| Crystal | System | Theory | Remark | Result |
|---|---|---|---|---|
| HfO<sub>2</sub> on InGa<sub>3</sub>Zn<sub>2</sub>O<sub>8</sub> (both amorphous) | O vacancy with added 2 F (charge +2; 1.5 Å into the amorphous HfO2 from the interface; nearest its centre are F at 0.9 Å, F at 1.8 Å and Hf at 1.9 Å) in a stack | PBEsol on HSE06 geometries | atoms' shifts narrowly missed their lab check; one small model of the interface; includes a wider rearrangement of the stack | defect-induced initial-state Hf 4f core-level shift for one atom 1.9 Å from the defect center 0.27 eV; defect-induced initial-state Zn 2p core-level shift for one atom 2.0 Å from the defect center -0.11 eV; defect-induced initial-state O 1s core-level shift for one atom 2.2 Å from the defect center 0.11 eV; defect-induced initial-state Hf 4f core-level shift for one atom 2.3 Å from the defect center 0.32 eV; defect-induced initial-state O 1s core-level shift for one atom 2.5 Å from the defect center 0.24 eV; change in O 1s binding energy on introducing the defect (initial-state model, 2-atom average at 2.6 Å from the defect centre) 0.49 eV |
| monoclinic HfO2(001) on amorphous SiO2 | O vacancy (charge +1; spin moment 1 μB; 0.8 Å into the monoclinic HfO2 from the interface; nearest its centre are Hf at 1.9 Å, Hf at 2.2 Å and O at 2.4 Å) in a stack | PBEsol on HSE06 geometries | atoms' shifts narrowly missed their lab check; one small model of the interface | defect-induced initial-state Hf 4f core-level shift for one atom 1.9 Å from the defect center 0.98 eV; defect-induced initial-state Hf 4f core-level shift for one atom 2.2 Å from the defect center 0.64 eV; defect-induced initial-state O 1s core-level shift for one atom 2.4 Å from the defect center 0.47 eV; defect-induced initial-state O 1s core-level shift for one atom 2.7 Å from the defect center 0.52 eV; defect-induced O 1s core-level binding energy shift (initial-state approximation, mean of 3 atoms at 2.9 Å from the defect centre, lower-valued of 2 groups there) 0.34 eV; initial-state contribution to the defect-induced O 1s binding-energy shift ΔE<sub>B</sub> of an individual atom 2.9 Å from the defect center (algebraically higher of 2 distinct shifts at that distance) 0.48 eV |
| HfO<sub>2</sub> on InGaZn<sub>4</sub>O<sub>7</sub> (both amorphous) | O vacancy with added 2 H (charge +4; 1.8 Å into the amorphous HfO2 from the interface; nearest its centre are H at 1.4 Å, O at 1.8 Å and O at 1.9 Å) in a stack | PBEsol on HSE06 geometries | atoms' shifts narrowly missed their lab check; one small model of the interface; includes a wider rearrangement of the stack; the passivant doesn't stay bonded at the defect | defect-induced initial-state Hf 4f core-level shift for one atom 3.0 Å from the defect center 0.82 eV; defect-induced initial-state Ga 2p core-level shift for one atom 3.1 Å from the defect center 0.79 eV; initial-state O 1s BE shift due to the defect for the atom with the lower of 2 distinct values 3.3 Å from its center 0.62 eV; initial-state contribution to the defect-induced O 1s binding-energy shift ΔE<sub>B</sub> of an individual atom 3.3 Å from the defect center (algebraically higher of 2 distinct shifts at that distance) 1.06 eV; defect-induced initial-state Hf 4f core-level shift for one atom 3.3 Å from the defect center 0.08 eV; defect-induced initial-state O 1s core-level shift for one atom 3.8 Å from the defect center 0.56 eV |